[r²SCAN+rVV10] Ba₂CaPd₄Bi₃ (space group P-4m2): bare conduction-electron plasma energy E_p = 3.05 eV, smallest principal value of unscreened ħω_p = 2.17 eV, lowest plasmon energy ħω_pl = 11.02 eV, solar absorptance α_s (opaque) = 52 %, daylight transmission at 10 nm thickness = 42 %, bandwidth of hyperbolic dispersion = 0.00 eV
[r²SCAN] Li₃PmY₂S₆ (space group C2/m): V_zz at the Y nucleus = 0.82 ×10²¹ V/m², EFG asymmetry parameter η at the Y site = 0.07